Calculated properties

| compound | space group | case | theory | remark | result | expt. |
|---|---|---|---|---|---|---|
| w-BN (10-10) surface | P6_3mc, hexagonal | 11.0 Å thick | PW91 | doubtful: it includes the strain energy of another functional's geometry | specific surface energy 2.28 J m-2 | - |
| ordered Ga0.8Al0.2As (100) surface | I-4, tetragonal | 13.6 Å thick | PBE | - | electron affinity (EA) 3.59 eV | - |
| Ta2Si | I4/mcm | neutral Ta vacancy, 24-atom cell, Si-rich | PET-OMAD-S (machine-learned potential) | - | energy of formation 2.10 eV | - |
| ordered Sc0.5Al0.5N (11-20) surface | R-3m, rhombohedral | 4.5 Å thick | PET-MAD-S 1.6 (machine-learned potential) | - | specific surface energy 3.28 J m-2 | - |
| ordered CdS0.6Se0.4 (11-20) surface | R3m, rhombohedral | 6.3 Å thick | SevenNet-l3i5 (machine-learned potential) | - | specific surface energy 0.33 J m-2 | - |
| RuCoNiSi6 (100) surface | Imm2, orthorhombic | 3.8 Å thick | LDA | - | E_vac − EF 4.78 eV | - |
| In5P3Bi2 | I-4m2, tetragonal | silicon replacing indium (site 3 of 3), dopant: Si, 20% | PBE | - | density of states within about 0.4 eV of the Fermi energy 0.141 states/eV per atom | - |
| Fe2PCl | P4mm, tetragonal | - | r2SCAN+rVV10 | doubtful | density of states within about 0.2 eV of the Fermi energy 0.602 states/eV per atom; average electron speed at the Fermi level 2.746 10⁵ m/s | - |
| Cd2SeTe | Pmn21 | (100) surface, 8.9 Å film | PBEsol+D3(BJ) | - | ionisation energy 5.65 eV | - |
| Ni2Au | C2/m, monoclinic | - | PBE | - | minimum interatomic distance 2.558 Å | - |
| bcc Fe (111) surface | Im-3m, cubic | 4.8 Å thick | MACE-MPA-0 (machine-learned potential) | - | specific surface energy 2.68 J m-2 | Fe (Im-3m): mean surface energy = 1.95 J/m² |
| ordered Si1.5Ge0.5C (100) surface | Imm2, orthorhombic | 7.8 Å thick | PBEsol | - | ionisation energy 5.16 eV | - |